Computed values

| Formula | Space group | Method | Result |
|---|---|---|---|
| Cd2Hg2Sr | I4/mmm | r2SCAN+rVV10 | −ε′/ε″ (300 nm) 0.78 |
| AuSrAs | P6_3/mmc | r2SCAN | −ε′/ε″ (300 nm) 0.00; reflectance at 300 nm 36 %; visible light transmittance of a film 10 nm thick 24 %; 300 nm reflectivity contrast between light polarizations 17 points |
| hexagonal Sb2Te | - | r2SCAN | −ε′/ε″ (300 nm) 1.12; reflectance at 300 nm 64 %; visible light transmittance of a film 10 nm thick 9 %; 300 nm reflectivity contrast between light polarizations 2 points |